Calculated properties

Within HISS, a Ge-on-Al substitution in AlAs (total spin moment of 0 μB in the +1 charge state and 1 μB in the 0 charge state) (remark: such barriers missed their lab check, and real ones can be far lower) is found to have a classical capture barrier from the configuration-coordinate curves (electron capture at charge +1) of 0.00 eV and a Marcus capture barrier (electron capture at charge +1) of 0.00 eV.
Within DFT-HSE06, Ir on Ti's site in rutile TiO2 in P42/mnm (net spin 2 μB at charge +3 and 3 μB at charge +2) (remark: the spin is unsure; depends on the cell's size; such barriers missed their lab check, and real ones can be far lower) is found to have a classical capture barrier from the configuration-coordinate curves (electron capture at charge +3) of 2.25 eV and a Marcus capture barrier (electron capture at charge +3) of 2.31 eV.
Within DFT-r2SCAN, the complex formed by a Nb-on-Hf substitution and an In-on-Hf substitution in monoclinic HfO$_{2}$ in P2$_{1}$/c (total spin moment of 0 μB in the 0 charge state and 1 μB in the -1 charge state) (remark: the host also self-traps holes; such barriers missed their lab check, and real ones can be far lower) is found to have a classical capture barrier from the configuration-coordinate curves (hole capture at charge -1) of 2.12 eV and a Marcus capture barrier (hole capture at charge -1) of 1.94 eV.
Within DFT-HSE06, a Cd-on-Ti substitution in antiferrodistortive SrTiO$_{3}$ (total spin moment of 0 μB in the 0 charge state and 1 μB in the -1 charge state) (remark: one charge is never the lowest (negative U); one vibration describes it poorly; depends on the cell's size; may include a distortion of the host itself; such barriers missed their lab check, and real ones can be far lower) is found to have a classical capture barrier from the configuration-coordinate curves (electron capture at charge 0) of 0.25 eV.
Within HISS, a H interstitial in 2H-MoS$_{2}$ in P6$_{3}$/mmc (total spin moment of 1 μB in the 0 charge state and 0 μB in the -1 charge state) (remark: one charge would lose its carrier to a band; such barriers missed their lab check, and real ones can be far lower) is found to have a classical capture barrier from the configuration-coordinate curves (electron capture at charge 0) of 0.04 eV and a Marcus capture barrier (electron capture at charge 0) of 0.04 eV.
Within DFT-r2SCAN, the complex formed by a H interstitial and a Sn-on-Ga substitution in GaN (spin state with total moment 0 μB for defect charge +2 and 1 μB for defect charge +1, metastable form of the defect at charge +2) (remark: one charge is never the lowest (negative U); the pair isn't bound at some charges; one vibration describes it poorly; from an extrapolated curve; such barriers missed their lab check, and real ones can be far lower) is found to have a classical capture barrier from the configuration-coordinate curves (electron capture at charge +2) of 0.33 eV, a Marcus capture barrier (electron capture at charge +2) of 0.11 eV and a Marcus capture barrier (hole capture at charge +1) of 0.01 eV.
Within HISS, a Mn-on-Al substitution in AlN (total spin moment of 3 μB in the +1 charge state and 4 μB in the 0 charge state) (remark: from an extrapolated curve; such barriers missed their lab check, and real ones can be far lower) is found to have a classical capture barrier from the configuration-coordinate curves (hole capture at charge 0) of 0.18 eV.
The complex formed by a F-on-O substitution and a C-on-Si substitution in low quartz (SiO$_{2}$) (spin state with total moment 1 μB for defect charge 0 and 0 μB for defect charge -1, metastable form of the defect at charge -1) was studied in HISS (remark: it has rearranged away from the named sites; such barriers missed their lab check, and real ones can be far lower), where its classical capture barrier from the configuration-coordinate curves (electron capture at charge 0) equals 0.02 eV and its Marcus capture barrier (electron capture at charge 0) equals 0.02 eV.
Within DD-r²SCAN, Bi on Ga's site in beta-Ga2O3 in C2/m (on the Ga site with 6 O neighbours at a mean 2.00 Å, net spin 1 μB at charge +1 and 0 μB at charge 0) (remark: such barriers missed their lab check, and real ones can be far lower) is found to have a classical capture barrier from the configuration-coordinate curves (electron capture at charge +1) of 0.68 eV and a Marcus capture barrier (electron capture at charge +1) of 0.71 eV.
Within DD-r²SCAN, Ag on Al's site in α-Al2O3 in R-3c (net spin 0 μB at charge +2 and 1 μB at charge +1) (remark: a lower electronic state was found; such barriers missed their lab check, and real ones can be far lower) is found to have a classical capture barrier from the configuration-coordinate curves (hole capture at charge +1) of 0.04 eV and a Marcus capture barrier (hole capture at charge +1) of 0.02 eV.
Ge on Si's site next to Ge on Si's site in beta-Si3N4 in P63/m (net spin 1 μB at charge -1 and 0 μB at charge -2, in a metastable form at charge -2) was studied in DFT-HSE06 (remark: one charge is never the lowest (negative U); such barriers missed their lab check, and real ones can be far lower), where its classical capture barrier from the configuration-coordinate curves (electron capture at charge -1) equals 0.11 eV, its Marcus capture barrier (electron capture at charge -1) equals 0.10 eV and its Marcus capture barrier (hole capture at charge -2) equals 2.31 eV.
Within HISS, an Au-on-Sn substitution in rutile SnO$_{2}$ (total spin moment of 1 μB in the 0 charge state and 2 μB in the -1 charge state) (remark: the spin is unsure; such barriers missed their lab check, and real ones can be far lower) is found to have a classical capture barrier from the configuration-coordinate curves (electron capture at charge 0) of 0.01 eV, a Marcus capture barrier (electron capture at charge 0) of 0.00 eV and a Marcus capture barrier (hole capture at charge -1) of 0.63 eV.
Within DFT-r2SCAN, the complex formed by a C vacancy and a Sc-on-Si substitution in 4H-SiC in P6$_{3}$mc (hk pair with h on the C sublattice and k on the Si sublattice, net magnetic moment 0 μB when the charge is -1 and 1 μB when it is -2) (remark: the spin is unsure; a lower electronic state was found; such barriers missed their lab check, and real ones can be far lower) is found to have a classical capture barrier from the configuration-coordinate curves (electron capture at charge -1) of 0.01 eV, a Marcus capture barrier (electron capture at charge -1) of 0.01 eV and a Marcus capture barrier (hole capture at charge -2) of 1.88 eV.
A N interstitial in ordered Hf$_{0.5}$Zr$_{0.5}$O$_{2}$ in Pc (total spin moment of 0 μB in the -1 charge state and 1 μB in the -2 charge state) was studied in HISS (remark: one charge is never the lowest (negative U); the host also self-traps holes; such barriers missed their lab check, and real ones can be far lower), where its classical capture barrier from the configuration-coordinate curves (hole capture at charge -2) equals 0.39 eV.
A Ni-on-Y substitution in bixbyite Y$_{2}$O$_{3}$ (Y site with 6 O ligands, mean bond length 2.28 Å, net spin moment 0 μB when the charge is +1 and 1 μB when it is 0) was studied in HISS (remark: a lower electronic state was found; the host also self-traps holes; such barriers missed their lab check, and real ones can be far lower), where its classical capture barrier from the configuration-coordinate curves (hole capture at charge 0) equals 0.02 eV and its Marcus capture barrier (hole capture at charge 0) equals 0.02 eV.
Within HISS, a vanadium-on-Mg substitution in MgO (total spin moment of 2 μB in the +1 charge state and 3 μB in the 0 charge state) (remark: such barriers missed their lab check, and real ones can be far lower) is found to have a classical capture barrier from the configuration-coordinate curves (electron capture at charge +1) of 0.94 eV, a Marcus capture barrier (electron capture at charge +1) of 0.93 eV, a classical capture barrier from the configuration-coordinate curves (hole capture at charge 0) of 1.58 eV and a Marcus capture barrier (hole capture at charge 0) of 1.43 eV.
The complex formed by a substitutional Sb impurity and a substitutional As impurity in Si (total spin moment of 1 μB in the +1 charge state and 0 μB in the 0 charge state) was studied in HISS (remark: it has rearranged away from the named sites; the pair isn't bound at some charges; one vibration describes it poorly; from an extrapolated curve; such barriers missed their lab check, and real ones can be far lower), where its classical capture barrier from the configuration-coordinate curves (electron capture at charge +1) equals 0.01 eV and its classical capture barrier from the configuration-coordinate curves (hole capture at charge 0) equals 0.10 eV.
Within DFT-HSE06, a N interstitial in bixbyite In$_{2}$O$_{3}$ in Ia$\bar{3}$ (total spin moment of 0 μB in the +3 charge state and 1 μB in the +2 charge state) (remark: from an extrapolated curve; such barriers missed their lab check, and real ones can be far lower) is found to have a classical capture barrier from the configuration-coordinate curves (electron capture at charge +3) of 0.00 eV and a Marcus capture barrier (electron capture at charge +3) of 0.00 eV.
Within DFT-r2SCAN, an As-on-Zn substitution in ZnO (total spin moment of 0 μB in the +3 charge state and 1 μB in the +2 charge state) (remark: one charge is never the lowest (negative U); such barriers missed their lab check, and real ones can be far lower) is found to have a classical capture barrier from the configuration-coordinate curves (hole capture at charge +2) of 0.00 eV.
A Cd vacancy in CdTe (total spin moment of 0 μB in the 0 charge state and 1 μB in the -1 charge state) was studied in DFT-HSE06 (remark: one charge is never the lowest (negative U); one vibration describes it poorly; such barriers missed their lab check, and real ones can be far lower), where its classical capture barrier from the configuration-coordinate curves (electron capture at charge 0) equals 0.13 eV.
The complex formed by a substitutional C impurity and a substitutional Bi impurity in Ge (total spin moment of 0 μB in the +1 charge state and 1 μB in the 0 charge state) was studied in DD-r²SCAN (remark: from an extrapolated curve; such barriers missed their lab check, and real ones can be far lower), where its classical capture barrier from the configuration-coordinate curves (electron capture at charge +1) equals 0.10 eV, its Marcus capture barrier (electron capture at charge +1) equals 0.01 eV, its classical capture barrier from the configuration-coordinate curves (hole capture at charge 0) equals 0.00 eV and its Marcus capture barrier (hole capture at charge 0) equals 0.01 eV.
A Ni-on-Ge substitution in argutite (GeO$_{2}$) (total spin moment of 0 μB in the 0 charge state and 1 μB in the -1 charge state) was studied in HISS (remark: from an extrapolated curve; such barriers missed their lab check, and real ones can be far lower), where its classical capture barrier from the configuration-coordinate curves (electron capture at charge 0) equals 1.36 eV.